Simulation summary

Sc5IrZn4 [P4/mmm], (101) surface, 12.8 Å film by HSE06 -> workfunction 3.45 eV
tetragonal barium yttrium bismuth sulfide (Ba2Y2Bi2S) [I4/mmm], (100) surface, 7.7-Å-thick slab by rev-vdW-DF2 -> density of electronic states g(E) within roughly 0.2 eV on either side of the Fermi level 0.753 states/eV per atom
monoclinic zirconium mercury sulfide (ZrHgS2) [C2/c], (100) surface, 9.3-Å-thick slab by r2SCAN -> valence band maximum below the vacuum level 5.39 eV
triclinic Ti3Nb2Ru5 intermetallic [P-1], Nb-site Zr (Zr_Nb), site fraction 1/6 by r2SCAN -> length of lattice vector a 3.096 Å, cell length b 6.950 Å, c-axis lattice parameter 6.996 Å, average bond length at the dopant site (14 nearest neighbors) 2.914 Å, relative change in mean atomic volume 0.727 %
TlSe-type InGaSe2 by PET-OMAD-S (machine-learned potential) -> cell volume per atom 24.7 Å³ per atom
orthorhombic Ge3Si [Pmc2_1], (010) surface, H-capped slab of thickness 20.6 Å by TPSS -> valence band maximum below the vacuum level 4.19 eV
zirconium tantalum selenide (Zr3TaSe8), atomically thin sheet by PBEsol -> workfunction 5.13 eV
monoclinic SnGeSSe3 [P2_1/m], atomically thin sheet, 1-layer-thick film by HSE06+D3 -> average nearest-neighbor distance ⟨dNN⟩ 2.524 Å, vertical height h between the lowest and highest atoms 3.256 Å, length of lattice vector a 3.659 Å, cell length b 12.62 Å
Heusler MgNi2Sb, (110) surface, 4.3-Å-thick slab by LDA -> calculated Eg 0.00 eV
Hf2TaS4Se2 [P-3m1], As substituting for S (site 2 of 2), 1 in 16 by r2SCAN+D3(BJ) -> density of electronic states g(E) within roughly 0.4 eV on either side of the Fermi level 0.253 states/eV per atom
Ta2Si [I4/mcm], Pd substituting for Ta, 1 in 16 by r2SCAN -> length of lattice vector a 6.159 Å, c-axis lattice parameter 5.033 Å, average bond length at the dopant site (15 nearest neighbors) 3.012 Å, relative change in mean atomic volume -0.611 %
rhombohedral rubidium copper antimonide (Rb5CuSb2) [R-3m], Rb-site Eu (Eu_Rb) (next to 8 Rb and 6 Sb), site fraction 1/20 by PBEsol -> calculated largest gap near EF 0.305 eV, calculated ε(lowest unoccupied) − ε(highest occupied) 0.000 eV
tetragonal Heusler MnRh2Sb by BLYP -> magnetization M 1.06 μB/atom
trigonal barium strontium iron oxide (Ba2SrFe3O9) [P-3m1] by PET-OMat-S (machine-learned potential) -> cell volume per atom 12.7 Å³ per atom
Cd2ZnHg5S2Te6 [Cm] by Stillinger-Weber (force field) -> bulk modulus K 48 GPa
orthorhombic rubidium carbide (RbC) [Pnma], (010) surface, 11.7-Å-thick slab by r2SCAN -> electron affinity (EA) 0.47 eV